Computed values

Calculations on Zn substituting for Cu in Y2AuCuSi2 in P-6m2 (1 in 4) with r²SCAN yield a substitution energy E_sub of 0.07 eV.
With PET-OMat-S (machine-learned potential), we obtain for Al substituting for Zn in BeZn3S4 in P-43m (1 in 12) a substitution energy E_sub of 0.18 eV.
Calculations on an As substitutional on Ge (site 3 of 3) in triclinic CaGe₂O₅ (1 in 8) with r2SCAN+D3(BJ) (remark: doubtful: it includes the strain energy of another functional's geometry) yield a substitution energy E_sub of 3.06 eV.
Calculations on Ru substituting for Fe (site 1 of 3) in Fe4OF7 in Imm2 (1 in 12) with TM (remark: doubtful: it includes the strain energy of another functional's geometry) yield a substitution energy E_sub of 2.83 eV.
Calculations on a Ti substitutional on Ga in hexagonal GaN (1 in 24) with r²SCAN (remark: doubtful: the run may have ended in a false, metastable or unconverged electronic or spin state) yield a substitution energy E_sub of -0.46 eV.
With r²SCAN, we obtain for a S substitutional on B in W₂NiB₂ in Immm (1 in 14) a substitution energy E_sub of 3.35 eV.
With PBEsol, we obtain for Tl substituting for Cd in Cd2HgO3 in R-3m (1 in 8) a substitution energy E_sub of 0.84 eV.
Calculations on a N substitutional on C in Si₇C in I4̄2m (1 in 8) with LDA (remark: doubtful: it includes the strain energy of another functional's geometry) yield a substitution energy E_sub of -0.85 eV.
With r2SCAN+SOC, we obtain for a Mo substitutional on W (site 1 of 3) in VW₃N₄ in Pmm2 (1 in 12) (remark: doubtful: it includes the strain energy of another functional's geometry) a substitution energy E_sub of -0.59 eV.
Calculations on As substituting for Ge in BaNi2Ge in P63/mmc (1 in 8) with PET-OMAD-S (machine-learned potential) yield a substitution energy E_sub of -0.39 eV.
Calculations on Ga substituting for Zn (site 1 of 2) in HfAu5Zn4 in P4/mmm (1 in 16) with r2SCAN+D3(BJ)-ATM yield a substitution energy E_sub of 0.28 eV.
Calculations on Sn substituting for Ga (site 2 of 8) in Ga8Se5S3 in P3m1 (1 in 24) with LDA (remark: doubtful: it includes the strain energy of another functional's geometry) yield a substitution energy E_sub of 1.54 eV.